DFT results

Crystal, Symmetry, Case, Theory, Remark, Result
Y₄Sc₃, I4/mmm, "(100)-oriented surface, 8.5 Å film", r²SCAN, -, electron work function 3.1 eV
ilmenite-type ZnGeO3, R-3, "Ni substituting for Zn, 1 in 8", HSE06, -, calculated largest spacing between adjacent energy levels near the Fermi level 4.353 eV; calculated occupied-unoccupied gap 4.353 eV; cell spin magnetic moment 2 μ_B; max. atomic spin moment m_s 1.753 μ_B
IrRhZnAl, F4̄3m, "point defect Ag_Rh, 1 in 8", r2SCAN+rVV10, -, density of states within about 0.4 eV of the Fermi energy 0.244 states/eV per atom
ZrIr₇, Fm3̄m, -, PBEsol, -, density of states within about 0.4 eV of the Fermi energy 0.733 states/eV per atom
Mg₆Cd₉BiSe₁₄, Cm, -, LDA, -, calculated largest spacing between adjacent energy levels near the Fermi level 0.315 eV; calculated occupied-unoccupied gap 0.000 eV
Ti₃C₂N, Immm, "(010)-oriented surface, 10.6 Å film", HSE06, -, electron work function 3.6 eV
strontium metavanadate, C2/m, "(110)-oriented surface, 10.0 Å film", PBEsol, doubtful: this method may have relaxed the cell to another structure than the given one, ionisation energy 6.5 eV
BaSrCa4P4, C2/m, -, PBEsol, doubtful: it relaxed to a cell whose proportions differ from the given one's by over 8%, mean atomic volume 29 Å³/atom